First-principles data

We ran LAK on cubic Laves phase ZrV2 (-1.2% equibiaxial strain in (001)) and found that its density of states N(E) averaged over approximately EF ± 0.2 eV is 2.186 states/eV per atom.
When rhombohedral ordered Sr0.5Ca0.5 in R-3m, rhombohedral is calculated with PBEsol, the density of states N(E) averaged over approximately EF ± 0.2 eV is 1.277 states/eV per atom, the Fermi velocity averaged over the Fermi surface is 2.795 10⁵ m/s, the G_VRH is 6.31 GPa, the E_Hill is 16.51 GPa, the total energy with respect to the Pmma structure is 8.02 meV/atom and the Poisson's ratio from the Hill-averaged bulk and shear moduli is 0.308.
We ran PBE on Pd2Ni2GeSi3 in Pm and found that its density of states N(E) averaged over approximately EF ± 0.2 eV is 0.337 states/eV per atom.
We ran LDA on rhombohedral ReSTe in R3m, rhombohedral and found that its density of states N(E) averaged over approximately EF ± 0.2 eV is 0.719 states/eV per atom and its Fermi velocity averaged over the Fermi surface is 3.335 10⁵ m/s.